Relaxed structures from a DFT study of randomly placed I atoms on Cu sites in Cu (Fm-3m); 2.9 per 100 lattice sites

They can include metastable forms, forms that only their symmetry keeps from distorting, and reference structures, such as a clean host or a free molecule. Many lattices were held, and may come from another functional. Learned potentials proposed many of the starting structures, and made any amorphous part.

A periodic cell (202 Cu and 6 I atoms), relaxed in PBEsol with the lattice free:
208
Lattice="3.6169 -9.0311 9.0203 3.6272 -7.2433 -10.8468 12.6416 5.4095 -0.0024" pbc="T T T"
Cu 9.229 -5.056 -10.571
Cu 5.299 -7.134 -8.989
Cu 12.643 -3.456 -8.968
Cu 14.457 -1.714 -8.985
Cu 10.986 -5.366 -8.934
Cu 7.275 -5.306 -8.904
Cu 9.126 -3.456 -8.896
Cu 16.215 -3.521 -8.905
Cu 5.475 -5.42 -7.256
Cu 9.136 -9.079 -7.184
Cu 3.599 -7.198 -7.173
Cu 7.289 -7.206 -7.208
Cu 9.125 -5.419 -7.212
Cu 7.314 -3.579 -7.236
Cu 10.9 -3.584 -7.168
Cu 12.662 -1.74 -7.183
Cu 14.458 0.054 -7.216
Cu 5.352 -9.045 -7.132
Cu 10.901 -7.288 -7.133
Cu 16.336 -5.483 -7.098
Cu 14.419 -3.537 -7.088
Cu 12.575 -5.454 -7.02
Cu 5.561 -3.645 -5.558
Cu 7.303 -5.46 -5.468
Cu 3.736 -5.442 -5.533
Cu 9.085 -3.636 -5.451
Cu 7.328 -1.825 -5.517
Cu 12.565 0.055 -5.489
Cu 5.444 -10.88 -5.386
Cu 9.034 -10.869 -5.445
Cu 7.255 -9.073 -5.427
Cu 10.863 -9.105 -5.394
Cu 5.484 -7.254 -5.444
Cu 9.061 -7.289 -5.426
Cu 12.659 -7.304 -5.354
Cu 16.256 -7.274 -5.388
Cu 10.825 -5.467 -5.365
Cu 14.462 -5.468 -5.36
Cu 12.641 -3.62 -5.359
Cu 16.253 -3.647 -5.388
Cu 10.862 -1.799 -5.428
Cu 14.445 -1.825 -5.413
Cu 3.881 -3.671 -3.901
Cu 5.585 -1.883 -3.823
Cu 7.341 -0.087 -3.78
Cu 5.529 -5.512 -3.671
Cu 7.297 -3.695 -3.693
Cu 9.078 -1.869 -3.679
Cu 10.814 -0.008 -3.657
Cu 12.492 1.915 -3.673
Cu 9.015 -12.603 -3.634
Cu 7.246 -10.854 -3.623
Cu 10.823 -10.846 -3.615
Cu 14.494 -10.812 -3.609
Cu 5.47 -9.087 -3.632
Cu 9.052 -9.086 -3.624
Cu 12.657 -9.081 -3.593
Cu 16.276 -9.01 -3.601
Cu 3.728 -7.339 -3.64
Cu 7.279 -7.3 -3.647
Cu 10.846 -7.293 -3.614
Cu 14.46 -7.258 -3.592
Cu 18.067 -7.219 -3.61
Cu 9.045 -5.497 -3.644
Cu 12.643 -5.471 -3.612
Cu 16.27 -5.447 -3.605
Cu 10.813 -3.688 -3.629
Cu 14.449 -3.66 -3.609
Cu 12.54 -1.898 -3.594
I 14.472 0.058 -3.557
Cu 5.542 -0.228 -2.107
Cu 5.569 -3.774 -1.861
I 3.4 -2.127 -1.949
Cu 7.339 -1.919 -1.904
Cu 9.116 -0.104 -1.861
Cu 12.487 3.699 -1.865
Cu 8.943 -14.34 -1.796
Cu 7.227 -12.586 -1.796
Cu 10.839 -12.58 -1.788
Cu 5.437 -10.831 -1.808
Cu 9.051 -10.84 -1.798
Cu 12.675 -10.832 -1.787
Cu 16.335 -10.742 -1.796
Cu 19.806 -10.738 -1.797
Cu 7.268 -9.08 -1.817
Cu 10.858 -9.061 -1.807
Cu 14.475 -9.026 -1.804
Cu 18.077 -8.953 -1.789
Cu 5.505 -7.327 -1.836
Cu 9.059 -7.29 -1.829
Cu 12.654 -7.256 -1.822
Cu 16.266 -7.207 -1.808
Cu 3.771 -5.612 -1.799
Cu 7.29 -5.532 -1.848
Cu 10.841 -5.493 -1.835
Cu 14.447 -5.436 -1.822
Cu 9.042 -3.731 -1.849
Cu 12.611 -3.684 -1.829
Cu 16.277 -3.649 -1.822
Cu 14.422 -1.952 -1.759
Cu 10.776 -1.942 -1.831
Cu 10.825 1.812 -1.83
Cu 14.587 -12.45 -1.707
Cu 12.431 -0.125 -1.73
Cu 14.04 1.76 -1.617
I 3.901 0.449 -0.155
Cu 5.705 -1.96 -0.071
Cu 7.221 -14.362 0.027
Cu 9.061 -12.595 0.023
Cu 7.252 -10.819 0.013
Cu 10.875 -10.815 0.01
Cu 14.508 -10.725 0.042
Cu 5.441 -9.038 -0.013
Cu 9.069 -9.049 -0.007
Cu 12.663 -9.022 -0.016
Cu 16.285 -8.962 0.001
Cu 3.618 -7.282 -0.011
Cu 7.275 -7.289 -0.014
Cu 10.857 -7.253 -0.022
Cu 14.451 -7.206 -0.031
Cu 18.079 -7.177 0.007
Cu 5.502 -5.545 -0.019
Cu 9.062 -5.509 -0.019
Cu 12.63 -5.439 -0.033
Cu 16.256 -5.41 -0.027
Cu 3.63 -3.948 -0.041
Cu 7.305 -3.769 -0.033
Cu 10.803 -3.7 -0.023
Cu 14.429 -3.658 -0.014
Cu 9.006 -1.939 -0.015
Cu 12.575 -1.914 -0.014
Cu 1.381 -1.816 0.046
Cu 10.705 -0.175 -0.014
Cu 7.33 -0.106 0.033
Cu 14.378 -0.139 -0.002
Cu 9.06 1.837 -0.009
Cu 10.836 3.74 -0.018
Cu 12.463 1.667 0.055
Cu 7.258 -12.605 1.803
Cu 5.418 -10.782 1.761
Cu 9.076 -10.813 1.791
Cu 12.721 -10.772 1.817
Cu 7.256 -9.023 1.785
Cu 10.874 -9.021 1.784
Cu 14.463 -8.973 1.77
Cu 5.428 -7.256 1.783
Cu 9.069 -7.252 1.801
Cu 12.652 -7.209 1.759
Cu 16.251 -7.179 1.762
Cu 3.591 -5.532 1.808
Cu 7.273 -5.505 1.796
Cu 10.844 -5.439 1.782
Cu 14.426 -5.4 1.752
Cu 1.649 -3.784 1.781
Cu 5.529 -3.78 1.757
Cu 9.028 -3.689 1.799
Cu 12.611 -3.641 1.78
Cu 16.242 -3.611 1.763
I 3.548 -1.998 1.795
Cu 7.261 -1.911 1.838
Cu 10.781 -1.908 1.812
Cu 14.428 -1.885 1.783
Cu 12.629 -0.212 1.821
Cu 8.936 -0.14 1.864
Cu 5.675 0.065 1.905
I 10.781 1.772 1.957
Cu 5.41 -12.517 3.501
Cu 7.24 -10.795 3.531
Cu 5.393 -8.998 3.54
Cu 12.701 -9.003 3.549
Cu 14.438 -7.175 3.533
Cu 16.192 -5.373 3.522
Cu 9.063 -9.034 3.573
Cu 3.579 -7.224 3.579
Cu 7.208 -7.217 3.558
Cu 10.873 -7.214 3.56
Cu 5.407 -5.447 3.582
Cu 9.052 -5.42 3.581
Cu 12.641 -5.393 3.56
Cu 7.229 -3.655 3.595
Cu 10.831 -3.616 3.593
Cu 14.419 -3.596 3.566
Cu 12.621 -1.86 3.631
Cu 14.41 -0.068 3.615
Cu 3.588 -3.738 3.684
Cu 9.019 -1.875 3.65
Cu 10.809 -0.152 3.74
Cu 5.239 -10.726 5.268
Cu 7.184 -8.976 5.295
Cu 5.358 -7.204 5.342
Cu 8.967 -7.211 5.264
Cu 12.73 -7.197 5.308
Cu 7.216 -5.357 5.339
Cu 10.864 -5.318 5.329
Cu 16.174 -3.545 5.349
Cu 3.594 -5.431 5.415
Cu 14.399 -5.346 5.361
Cu 9.034 -3.611 5.411
Cu 12.649 -3.581 5.411
Cu 14.425 -1.781 5.41
Cu 10.836 -1.851 5.471
Cu 7.138 -7.043 6.985
Cu 5.225 -8.923 7.165
I 10.778 -7.19 7.184
Cu 3.574 -7.129 7.216
Cu 8.959 -5.276 7.219
Cu 12.747 -5.292 7.23
Cu 14.446 -3.493 7.21

A periodic cell (202 Cu and 6 I atoms), relaxed in PBEsol with the lattice free:
208
Lattice="3.5903 -7.2146 -10.8388 -10.8673 3.596 -7.2504 7.2262 10.8072 -3.5879" pbc="T T T"
Cu -0.057 7.178 -21.629
Cu -3.647 1.766 -19.829
Cu -1.894 3.589 -19.831
Cu -0.069 5.38 -19.824
Cu -3.68 3.572 -18.073
Cu -1.889 5.365 -18.078
Cu -0.096 7.175 -18.082
Cu -5.497 -1.807 -18.028
Cu -3.679 -0.034 -18.02
Cu -1.91 1.759 -18.005
Cu -0.074 3.562 -18.034
Cu 1.732 5.375 -18.02
Cu 5.402 5.388 -17.978
Cu -1.938 7.163 -16.353
Cu -0.164 8.994 -16.38
Cu -7.304 -1.826 -16.279
Cu -5.499 -0.017 -16.272
Cu -3.694 1.778 -16.269
Cu -1.887 3.566 -16.291
Cu 1.776 3.562 -16.263
Cu -3.707 5.369 -16.321
Cu -0.081 5.352 -16.311
Cu 3.591 5.367 -16.267
Cu 1.737 7.157 -16.33
Cu -5.497 -3.625 -16.225
Cu -3.688 -1.821 -16.217
Cu -1.899 -0.024 -16.2
Cu 1.799 -0.001 -16.169
Cu -0.054 1.78 -16.236
Cu 3.621 1.776 -16.208
Cu 5.419 3.574 -16.221
Cu 1.598 9.002 -14.735
Cu -7.35 -0.008 -14.557
Cu -1.903 5.338 -14.56
Cu 1.759 5.309 -14.572
Cu -0.181 7.144 -14.642
Cu -3.726 7.152 -14.55
Cu 3.685 7.181 -14.583
Cu -1.956 8.968 -14.586
Cu -3.662 -3.631 -14.453
Cu -5.512 -1.818 -14.484
Cu -3.692 -0.003 -14.487
Cu -5.52 1.798 -14.545
Cu -1.865 1.799 -14.494
Cu 1.796 1.807 -14.453
Cu -3.712 3.595 -14.545
Cu -0.045 3.569 -14.51
Cu 3.614 3.58 -14.473
Cu 5.414 5.38 -14.466
Cu -0.031 -3.592 -14.362
Cu -1.849 -1.767 -14.402
Cu 1.802 -1.767 -14.378
Cu -0.015 0.032 -14.438
Cu 3.627 0.006 -14.407
Cu 5.427 1.781 -14.429
Cu 7.212 3.582 -14.431
Cu -0.159 8.992 -12.917
Cu -3.674 -1.849 -12.758
Cu -5.586 0.024 -12.833
Cu -7.326 1.773 -12.76
Cu -3.71 1.865 -12.804
Cu -5.543 3.586 -12.753
Cu -1.879 3.567 -12.756
Cu -0.105 5.313 -12.75
Cu -3.734 5.355 -12.761
Cu -1.918 7.061 -12.816
Cu -3.808 8.949 -12.788
Cu -1.896 10.894 -12.756
Cu -1.81 -3.596 -12.674
Cu -1.785 0.05 -12.716
Cu -0.005 1.839 -12.683
Cu 3.615 1.8 -12.665
Cu 1.812 3.591 -12.696
Cu 5.436 3.567 -12.668
Cu 3.702 5.303 -12.677
Cu 7.198 5.382 -12.662
Cu -5.526 7.156 -12.72
I 1.868 7.246 -12.722
Cu 5.449 7.18 -12.664
Cu -0.033 -5.42 -12.6
Cu 1.788 -3.581 -12.599
Cu -0.015 -1.763 -12.641
Cu 3.605 -1.765 -12.588
Cu 1.794 0.032 -12.649
Cu 5.421 -0.011 -12.62
Cu 7.208 1.782 -12.627
Cu 8.993 3.583 -12.626
Cu -7.37 0.016 -10.984
Cu -5.622 1.885 -10.95
Cu -3.719 3.628 -10.988
Cu -1.872 5.291 -11
I -1.936 9.025 -11.013
Cu -0.009 -3.616 -10.869
Cu -1.751 -1.836 -10.876
Cu 1.773 -1.783 -10.857
Cu 3.591 0.008 -10.861
Cu -0.005 0.051 -10.874
Cu -9.121 1.803 -10.905
Cu 1.814 1.82 -10.888
Cu 5.407 1.782 -10.871
Cu -1.713 1.971 -10.883
Cu -7.358 3.604 -10.892
Cu 3.644 3.576 -10.88
Cu 7.18 3.579 -10.867
Cu 0.064 3.667 -10.891
Cu -5.572 5.349 -10.914
Cu 5.423 5.385 -10.858
Cu 8.954 5.389 -10.873
Cu -3.846 7.043 -10.938
Cu 7.201 7.19 -10.859
Cu 1.782 -5.416 -10.827
Cu 3.582 -3.603 -10.821
Cu 5.395 -1.813 -10.814
I -3.707 0.075 -10.775
Cu 1.92 5.332 -10.808
Cu 0.061 7.045 -10.811
Cu -5.467 8.974 -10.814
Cu -3.766 10.879 -10.781
Cu -1.864 12.609 -10.779
Cu 3.743 7.201 -10.739
Cu 1.859 9.076 -10.7
Cu -0.038 10.796 -10.725
Cu -5.593 3.623 -9.155
Cu 1.755 -3.609 -9.076
Cu -0.017 -1.802 -9.089
Cu 3.563 -1.804 -9.076
Cu -5.7 -0.132 -9.066
Cu 1.793 0.007 -9.098
Cu 5.374 -0.019 -9.073
Cu -7.389 1.798 -9.118
Cu 3.631 1.781 -9.102
Cu 0.05 1.863 -9.078
Cu -3.477 2.137 -9.079
Cu 1.899 3.573 -9.06
Cu 5.391 3.584 -9.076
Cu -3.82 5.217 -9.099
Cu 7.167 5.385 -9.074
Cu 8.949 7.201 -9.079
Cu -1.695 0.094 -8.981
Cu -9.084 3.598 -8.999
Cu -1.681 3.705 -9.019
Cu 0.228 5.345 -9.022
Cu -7.273 5.407 -8.98
Cu 3.65 5.403 -9.028
Cu -5.485 7.157 -9.003
Cu 1.885 7.213 -8.979
Cu 5.451 7.203 -8.997
Cu -3.428 -1.773 -8.894
Cu -3.794 9.026 -8.912
Cu 0.134 9.019 -8.887
Cu 3.663 8.989 -8.949
Cu -1.843 10.825 -8.909
Cu -0.085 12.595 -8.9
I -1.874 6.891 -8.779
Cu 1.862 10.766 -8.844
Cu 1.759 -1.82 -7.296
Cu 0.05 -0.045 -7.308
Cu 3.571 -0.026 -7.298
Cu 1.909 1.792 -7.34
Cu 5.353 1.77 -7.283
Cu -1.827 1.897 -7.262
Cu 3.626 3.597 -7.255
Cu 0.147 3.685 -7.264
Cu 5.385 5.39 -7.265
Cu -1.717 -1.802 -7.191
I -5.35 1.849 -7.225
Cu -7.357 3.655 -7.181
Cu -5.484 5.385 -7.176
Cu 1.914 5.427 -7.171
Cu 3.666 7.209 -7.182
Cu 7.193 7.199 -7.23
Cu 5.445 8.993 -7.158
Cu 0.009 10.781 -7.16
Cu -3.469 -0.036 -7.139
Cu -3.522 3.76 -7.115
Cu -3.769 7.179 -7.067
Cu 0.149 7.194 -7.065
Cu -1.81 9.025 -7.121
Cu 1.882 8.976 -7.112
Cu 3.65 10.786 -7.119
Cu -1.676 5.278 -6.925
Cu 1.86 -0.087 -5.468
Cu 3.582 1.786 -5.452
Cu -0.004 -1.808 -5.422
I 0.055 1.837 -5.385
Cu 1.96 3.706 -5.374
Cu 3.688 5.43 -5.38
Cu 5.427 7.212 -5.383
Cu 3.655 8.992 -5.351
Cu -1.822 -0.064 -5.333
Cu -3.53 1.797 -5.251
Cu -5.428 3.685 -5.276
Cu -3.642 5.443 -5.302
Cu 0.101 5.418 -5.286
Cu 1.896 7.191 -5.33
Cu 7.211 8.999 -5.343
Cu 5.433 10.794 -5.333
Cu -1.866 3.653 -5.224
Cu 3.634 3.604 -3.563
Cu 3.653 7.195 -3.553
Cu 5.405 9.022 -3.556
Cu 0.002 -0.061 -3.483
Cu 1.887 1.833 -3.476
Cu 1.869 5.414 -3.529
Cu -1.838 1.804 -3.429
Cu 0.035 3.694 -3.441
Cu 0.015 1.803 -1.722
Cu 1.83 3.616 -1.729

A periodic cell (202 Cu and 6 I atoms), relaxed in PBEsol with the lattice free:
208
Lattice="-0.0073 7.2124 10.8044 -0.0316 -10.8002 7.1905 14.5259 0.0243 -0.0257" pbc="T T T"
Cu -0.001 -1.774 1.587
I 3.784 -1.719 1.619
Cu 10.777 -1.786 1.702
Cu 12.667 0.092 1.693
Cu 1.729 0.209 1.7
Cu 7.287 -1.768 1.778
Cu 9.05 0.021 1.787
Cu 5.592 0.141 1.797
Cu 14.492 -3.975 3.609
Cu 7.283 -3.584 3.591
Cu 10.703 -3.625 3.604
Cu 9.021 -1.769 3.601
I 12.665 -1.806 3.598
Cu 7.292 0.033 3.617
Cu 10.776 0.083 3.61
Cu 14.499 0.287 3.582
Cu 1.858 1.842 3.631
Cu 5.533 1.825 3.632
Cu 9.055 1.831 3.62
Cu 12.595 1.829 3.61
Cu 12.479 -5.308 3.712
Cu 3.785 -3.704 3.668
Cu 5.553 -1.771 3.677
Cu 3.719 0.158 3.7
I 1.584 -1.869 3.819
Cu 5.504 -7.181 5.38
Cu 9.013 -7.201 5.397
Cu 12.574 -7.171 5.412
Cu 3.713 -5.413 5.438
Cu 7.271 -5.396 5.391
Cu 10.758 -5.383 5.437
Cu 5.512 -3.593 5.42
Cu 9.008 -3.581 5.418
Cu 7.281 -1.77 5.427
Cu 5.492 0.036 5.425
Cu 9.051 0.031 5.422
Cu 7.285 1.826 5.422
Cu 10.855 1.827 5.428
Cu 5.489 3.614 5.43
Cu 9.067 3.618 5.405
Cu 12.655 3.62 5.409
Cu 1.825 -7.014 5.516
Cu 3.736 -1.791 5.474
Cu 10.761 -1.78 5.504
Cu 1.814 0.135 5.526
Cu 12.684 0.101 5.521
Cu 3.664 1.847 5.469
Cu 14.489 1.863 5.467
Cu 1.809 3.534 5.529
Cu 1.828 -3.761 5.577
Cu 12.614 -3.635 5.58
Cu 14.432 -5.308 5.651
Cu 14.446 -1.814 5.741
Cu 1.778 -8.965 7.071
Cu 5.487 -8.973 7.163
Cu 9.029 -8.996 7.175
Cu 12.574 -8.972 7.152
Cu 3.678 -7.212 7.196
Cu 7.26 -7.203 7.189
Cu 10.773 -7.21 7.192
Cu 14.431 -7.224 7.153
Cu 5.509 -5.409 7.181
Cu 9.005 -5.401 7.209
Cu 12.538 -5.446 7.228
Cu 3.703 -3.603 7.205
Cu 7.255 -3.593 7.209
Cu 10.768 -3.596 7.231
Cu 1.889 -1.769 7.243
Cu 5.497 -1.777 7.206
Cu 9.016 -1.778 7.231
Cu 3.684 0.024 7.195
Cu 7.27 0.033 7.198
Cu 10.84 0.036 7.219
Cu 5.495 1.824 7.197
Cu 9.067 1.831 7.203
Cu 12.663 1.862 7.23
Cu 3.665 3.625 7.219
Cu 7.289 3.622 7.189
Cu 10.855 3.629 7.193
Cu 14.484 3.658 7.205
Cu 1.836 -5.422 7.316
Cu 12.603 -1.777 7.296
Cu 14.51 0.078 7.259
Cu 1.823 1.834 7.272
Cu 14.487 -3.603 7.358
Cu 14.402 -8.939 8.913
Cu 1.784 -7.363 8.871
Cu 14.344 -5.508 8.883
Cu 3.772 -5.415 8.927
Cu 12.572 -3.653 8.944
Cu 1.892 -3.513 8.926
Cu 1.882 0.013 8.949
Cu 3.697 1.807 8.934
Cu 1.818 3.642 8.949
Cu 5.493 3.625 8.947
Cu 3.654 5.449 8.932
Cu 7.3 5.439 8.947
Cu 14.468 5.446 8.949
Cu 3.656 -8.984 8.976
Cu 7.286 -8.96 8.992
Cu 10.796 -8.998 8.98
Cu 5.481 -7.218 8.984
Cu 9.025 -7.198 9.004
Cu 12.57 -7.235 8.969
Cu 7.244 -5.408 9.004
Cu 10.777 -5.422 8.997
Cu 5.487 -3.592 8.988
Cu 9.008 -3.604 9.006
Cu 0 -1.777 8.981
Cu 3.712 -1.775 8.972
Cu 7.258 -1.783 8.993
Cu 10.795 -1.787 8.984
Cu 5.492 0.027 8.966
Cu 9.035 0.032 8.977
Cu 12.663 0.043 8.97
Cu 7.277 1.83 8.975
Cu 10.851 1.838 8.979
Cu 14.504 1.872 8.953
Cu 9.067 3.627 8.976
Cu 12.658 3.661 8.959
Cu 10.837 5.42 8.986
Cu 14.4 -3.636 10.572
Cu 12.62 -1.87 10.614
Cu 0.091 0.017 10.641
Cu 1.865 1.826 10.65
Cu 3.668 3.547 10.637
Cu 5.585 5.439 10.643
I 1.793 -5.506 10.726
Cu 1.879 -1.78 10.719
Cu 3.705 0.037 10.723
Cu 10.794 0.026 10.715
Cu 5.498 1.827 10.741
Cu 12.677 1.886 10.665
Cu 14.5 3.65 10.69
Cu 1.753 5.427 10.665
Cu 12.637 5.428 10.743
Cu 3.748 -7.28 10.807
Cu 14.357 -7.304 10.785
Cu 7.248 -7.185 10.811
Cu 10.808 -7.196 10.796
Cu 5.472 -5.399 10.8
Cu 9.02 -5.401 10.796
Cu 12.602 -5.435 10.758
Cu 7.241 -3.593 10.795
Cu 10.81 -3.619 10.762
Cu 3.739 -3.529 10.771
Cu 5.505 -1.761 10.763
Cu 9.033 -1.788 10.773
Cu 7.268 0.028 10.766
Cu 9.056 1.829 10.763
Cu 7.285 3.623 10.752
Cu 10.848 3.626 10.768
Cu 9.037 5.427 10.76
Cu 10.83 7.221 10.777
Cu -0.018 -2.053 12.311
Cu 1.912 0.137 12.415
Cu 0.085 1.845 12.445
Cu 12.611 -3.632 12.531
Cu 3.725 -1.748 12.504
Cu 5.493 0.038 12.547
Cu 3.711 1.84 12.53
Cu 1.799 3.509 12.453
Cu 12.694 3.543 12.491
Cu 7.237 -5.385 12.594
Cu 10.818 -5.398 12.572
Cu 14.39 -5.388 12.617
Cu 1.878 -3.618 12.572
Cu 5.458 -3.578 12.589
Cu 9.019 -3.611 12.567
Cu 10.767 -1.865 12.552
Cu 7.258 -1.784 12.566
Cu 9.04 0.011 12.562
I 12.805 -0.046 12.616
Cu 7.291 1.804 12.56
Cu 10.773 1.881 12.57
Cu 5.575 3.545 12.573
Cu 9.014 3.643 12.565
Cu 3.709 -5.397 12.673
Cu 1.775 -5.375 14.395
Cu 5.479 -5.378 14.4
Cu 9.034 -5.383 14.372
Cu 12.594 -5.385 14.382
Cu 3.684 -3.588 14.374
Cu 7.255 -3.57 14.361
Cu 10.807 -3.613 14.366
Cu 14.377 -3.643 14.352
Cu 12.563 -1.887 14.448
Cu 5.485 -1.761 14.355
Cu 9.031 -1.797 14.364
I 1.631 -1.601 14.355
Cu 7.267 0.011 14.366
Cu 10.74 0.014 14.444
Cu 3.778 0.103 14.357
Cu 1.973 1.829 14.362
Cu 5.536 1.816 14.383
Cu 9.012 1.806 14.385
Cu 14.479 0.47 14.615
Cu 5.459 -3.538 16.137
Cu 1.75 -3.61 16.177
Cu 9.034 -3.577 16.163
Cu 12.6 -3.6 16.184
Cu 7.257 -1.774 16.162
Cu 10.79 -1.793 16.186
Cu 3.707 -1.69 16.162
Cu 14.323 -1.742 16.215
Cu 3.607 -3.424 17.825
Cu 14.442 -3.522 17.909
Cu 7.257 -3.555 17.955
